Calculations on an ordered monolayer of the sulfonic acid C4H10O3S (R-SO3H → RSO3* + ½ H2, R = butyl) on bare Co(0001) (3.17 molecules per nm², 1 per cell) with optB88-vdW on rev-vdW-DF2 geometries (remark: not checked against measurements; uncertain by about 0.2 μB) yield a Δμ_spin of the ferromagnetic slab (coated − uncoated) of -0.1 μB per molecule.